Computed values

formula	case	functional	remark	effective coordination number of oxygen	d_mean(O), bond length [Å]
antipolar orthorhombic ZrO2 (space group Pbca) in which lanthanum and yttrium substitute for 6.25% and 6.25% of the cations, respectively, and 3.12% of the oxygen sites are left empty to compensate	stress-free, one quasi-random Zr28La2Y2O62 cell	r²SCAN+rVV10	-	3.3	2.155
monoclinic (P21/c) ZrO2 with La on 6.25% of the cation sites and Ta on 6.25% of the cation sites	clamped to the polar phase's (001) plane at -2% biaxial strain, in its own lowest orientation, one quasi-random Zr28La2Ta2O64 cell	r²SCAN+rVV10	-	3.3	2.123
Hf0.75Zr0.25O2:Ga (6.25 cat%) in the monoclinic P21/c phase with compensating V_O on 1.56% of sites	stress-free, one quasi-random Hf23Zr7Ga2O63 cell	r²SCAN+rVV10	-	3.4	2.117
antipolar Pbca phase of Hf0.5Zr0.5O2 with Sc substituted on 6.25% of the cation sites and 1.56% of the O sites vacant for charge compensation	clamped to the polar phase's (001) plane at -3% biaxial strain, in its own lowest orientation, one quasi-random Hf15Zr15Sc2O63 cell	r²SCAN+rVV10	-	3.4	2.128
tetragonal ZrO2:Y,Ta (P42/nmc, 3.12% Y and 3.12% Ta relative to all cations)	stress-free, one quasi-random Zr30YTaO64 cell	r²SCAN+rVV10	-	3.3	2.151
monoclinic (P21/c) Hf0.5Zr0.5O2 with Ca on 6.25% of the cation sites and compensating vacancies on 3.12% of the O sites	clamped to the polar phase's (001) plane at 0% biaxial strain, in its own lowest orientation, one quasi-random Hf15Zr15Ca2O62 cell	r²SCAN+rVV10	-	3.4	2.131
Pca2₁ Hf0.5Zr0.5O2 with 6.25% Sr on cation sites, compensated by vacancies on 3.12% of O sites	(001) film at 0% biaxial strain, one quasi-random Hf15Zr15Sr2O62 cell	r²SCAN+rVV10	-	3.3	2.134
HfO2:In,Nb (12.5 and 12.5 cat%, respectively) in the monoclinic P21/c phase	stress-free, one quasi-random Hf24In4Nb4O64 cell	r²SCAN+rVV10	-	3.4	2.118
polar Pca2₁ phase of HfO2 with 6.25 cat.% Al and 6.25 cat.% Ta	(001) film at -2% biaxial strain, one quasi-random Hf28Al2Ta2O64 cell	r²SCAN+rVV10	-	3.3	2.090
polar Pca2₁ phase of ZrO2 with 3.12 cat.% Ca and 3.12 cat.% Mo	stress-free, one quasi-random Zr30CaMoO64 cell	r²SCAN+rVV10	-	3.3	2.134
non-polar orthorhombic (Pbcn) HfO2 with Y on 12.5% of the cation sites and Nb on 12.5% of the cation sites	stress-free, one quasi-random Hf24Y4Nb4O64 cell	r²SCAN+rVV10	-	2.8	2.074
antipolar orthorhombic (Pbca) ZrO2 co-doped with 3.12 cat.% Lu and 3.12 cat.% Ta	stress-free, one quasi-random Zr30LuTaO64 cell	r²SCAN+rVV10	-	3.4	2.145
6.25 cat.% Y-doped tetragonal Hf0.5Zr0.5O2 (P42/nmc) with 1.56% compensating plus 1.56% uncompensated vacancies on the O sites	stress-free, one quasi-random Hf15Zr15Y2O62 cell	r²SCAN+rVV10	-	3.4	2.157
germanium-doped monoclinic Hf0.5Zr0.5O2, S.G. P21/c, 6.25% cation-site doping, 1.56% of O sites vacant and uncompensated	stress-free, one quasi-random Hf15Zr15Ge2O63 cell	r²SCAN+rVV10	-	3.3	2.117
Hf0.5Zr0.5O2:Ga (6.25 cat%) in the monoclinic P21/c phase with compensating V_O on 1.56% of sites	clamped to the polar phase's (111) plane at -2% biaxial strain, in its own lowest orientation, one quasi-random Hf15Zr15Ga2O63 cell	r²SCAN+rVV10	the monoclinic phase is strongly distorted	3.2	2.105
tetragonal (P42/nmc) HfO2 with Sc on 12.5% of the cation sites and Nb on 12.5% of the cation sites	stress-free, one quasi-random Hf24Sc4Nb4O64 cell	r²SCAN+rVV10	-	3.2	2.108